{"compound": "surface reaction NH₃_ads → NH₂_ads + H_ads on C54-type TiSi₂(131) terminated by both Si and Ti atoms (axis convention a < b < c)", "method": "harmonic transition-state theory on r2SCAN+rVV10//rev-vdW-DF2", "remark": "the same calculation in rev-vdW-DF2 missed its lab check on barriers", "decadic logarithm of the forward rate coefficient in s⁻¹ at 200 °C": 2.2, "decadic logarithm of the forward rate coefficient in s⁻¹ at 300 °C": 3.9, "decadic logarithm of the forward rate coefficient in s⁻¹ at 400 °C": 5.2, "log10(k_rev/s⁻¹) at 300 °C, per site at unit coverages": 5.7, "log10 γ at 300 °C, γ = reaction probability per gas-surface collision": 0.0}
{"compound": "aqueous conversion of [Pd(C2H7NO)2]²⁺ (square planar, singlet, ligand bound by 2 alcohol OH and 2 amine N, protonated at coordinated alcohol O ×2) to [Pd(C2H7NO)2(H2O)]²⁺ (square planar, singlet, ligand bound by 1 alcohol OH and 2 amine N, protonated at alcohol O and coordinated alcohol O)", "system": "balanced by liquid water; ligand, in any protonation state: ethanolamine", "method": "PBE0-D3(BJ)/SMD//B3LYP-D4 with no outer waters", "remark": "not checked against measurements", "standard free energy change ΔG° at 25 °C [kJ mol⁻¹]": 8.5}
{"compound": "a-InGaZnO (In:Ga:Zn = 1:3:2)", "system": "In atom (with a share of the trapped electrons; neighbours O at 2.15, 2.16 and 2.35 Å; nearest metal Ga at 2.74 Å; 1.79 Å from the defect) at an O vacancy (charge 0; the missing O was bonded to 1 In and 2 Ga; nearest metals Ga at 1.8 Å, In at 1.8 Å, Ga at 2.8 Å, Ga at 3.3 Å and Zn at 3.3 Å)", "method": "LAK on r2SCAN geometries", "remark": "such values missed their lab check, which had only other elements; a learned potential made the glass", "quadrupole coupling constant C_Q of ¹¹⁵In [MHz]": 307, "ηQ": 0.75}
{"compound": "bare TiC(100)", "system": "ordered monolayer of the thiol C8H18S (R-SH → RS* + ½ H2, R = octyl)", "method": "r2SCAN+rVV10 on rev-vdW-DF2 geometries", "remark": "this kind of calculation missed its lab check", "most stable coverage by energy per molecule (among 3.57, 4.29 and 5.36) [molecules/nm²]": 3.57}
{"compound": "MoN", "space_group": "Pnma", "system": "Hf on Mo's site", "method": "RPBE on r2SCAN geometries", "remark": "not checked against measurements; the perfect host can distort, which makes this less sure", "dissolution energy of Hf with elemental bulk Hf and Mo as reference states [eV]": -1.88}
{"compound": "bare m-HfO₂(001) surface", "system": "surface O atom (bonded to 2 Hf, and to Al of the adsorbate; level with the adsorbate-free surface's top heavy atom) beside intact adsorbed AlEt3, at a coverage of 0.95/nm²", "method": "r2SCAN ΔSCF on r2SCAN+rVV10 geometries", "remark": "its lab check passed, but had no case like this; the surface is metastable, as it has a lower form; at best metastable, as a reacted form is lower", "binding energy Eb of the oxygen 1s level with respect to the vacuum level of the surface without adsorbates (calibrated to one measured line) [eV]": 535.97, "O 1s core-level shift with respect to the substrate line [eV]": -0.08, "O 1s CLS in the initial-state approximation, relative to the substrate peak [eV]": -0.34, "final-state component of the O 1s CLS (referenced to the substrate line) [eV]": 0.26}
{"compound": "cubic Y2O3", "space_group": "Ia-3", "system": "N on O's site next to N on O's site, charge +2, spin 1, about C2 symmetry, nucleus: O with 4 Y at 2.28 to 2.32 Å, 2.92 Å from the atom with the most spin, mean of 2 alike", "method": "DD-PBE0 on HSE06 geometries", "a_iso(¹⁷O) [MHz]": -2.17, "A_dip(¹⁷O) (A∥ = A_iso + 2A_dip) [MHz]": -1.37, "CQ(¹⁷O) [MHz]": -0.90, "Voronoi spin population of the atom [electrons]": 0.015}
{"compound": "bare CoSi2(111), ending in a Si-Co-Si trilayer", "system": "ordered monolayer of the thiol C18H38S (R-SH → RS* + ½ H2, R = octadecyl), grafting density 5.47 molecules/nm², 2 per simulation cell", "method": "BEEF-vdW on rev-vdW-DF2 geometries", "remark": "this kind of calculation missed its lab check; such changes were mostly too negative", "WF shift vs. uncoated substrate [eV]": -2.00}
{"compound": "reactant adduct in the vapor-phase protolysis step Sn(CH₃O)₃Cl + CH₃OH → Sn(CH₃O)₄ + HCl", "system": "singlet state", "method": "ωB97X-D3(BJ)", "entropy with respect to the infinitely separated reactants (298 K, 1 bar) [J/(mol K)]": -161.2, "q_Hirshfeld (first reactant fragment) [e]": -0.21}
{"compound": "SiH₄ on the (0001) surface of ruthenium precovered with 5.9 chlorine atoms per nm²", "system": "in-plane cell area 1.02 nm²", "method": "r2SCAN+rVV10//rev-vdW-DF2", "remark": "the same calculation in rev-vdW-DF2 missed its lab check on clean surfaces; a pose with a barely broken bond is lower; an adsorbed state may be short-lived; only a state on top of the layer, and a chemisorbed one may have been missed; it may split as it lands", "adsorption energy, with more negative values meaning stronger binding [eV]": -0.24}
{"compound": "amorphous oxide of In and Ga in the atomic ratio 1:5", "system": "Ga atom (bonded to 4 O; 3.34 Å from the defect) at interstitial H (charge -1; as a hydroxyl; nearest metals Ga at 2.3 Å, Ga at 2.5 Å, Ga at 2.6 Å, Ga at 2.7 Å and Ga at 2.7 Å)", "method": "DFT-r2SCAN", "remark": "not checked against measurements; a learned potential made the glass; metals trap two of the electrons, and in HSE06 such forms are almost never as stable as charge +1; includes a lasting rearrangement of the glass; without the cell's charged background, about 0.2 eV higher per unit of positive charge; with the core hole its sign may differ", "Ga 1s binding energy shift in the initial-state approximation, relative to the Ga mean in the pristine film [eV]": 0.38, "initial-state ΔBE(Ga 1s) vs. the same atom without the defect [eV]": -0.10}
{"compound": "O_i near the a-ZrO₂/a-Al₂O₃ interface", "system": "5.3 Å into amorphous ZrO₂ from interface 1, bonded to 1 O + 2 Zr at charge +2 and to 3 Zr at charge -2", "method": "TASK", "remark": "one site in one model; the glass itself may hold the carrier; not converged with the cell's size; its depth differs with its charge; the same calculation in HSE06 missed its lab check", "thermodynamic charge-state transition energy (0/-2) measured from the valence band top of amorphous ZrO₂ [eV]": 0.80}